When GdO (R3m, No. 160) is calculated with DFT (PBEsol), the largest spin moment on one atom is 6.769 μB.
When Cr5TlO8 (Pmna, No. 53) is calculated with r2SCAN meta-GGA, the largest spin moment on one atom is 3.670 μB.
When Li2Co3B (P4332) is calculated with DFT (PBE), the largest spin moment on one atom is 1.070 μB.
We ran PW91 on ZnCoO2 (P3m1, No. 156) (remark: not the ground state) and found that its largest spin moment on one atom is 2.479 μB.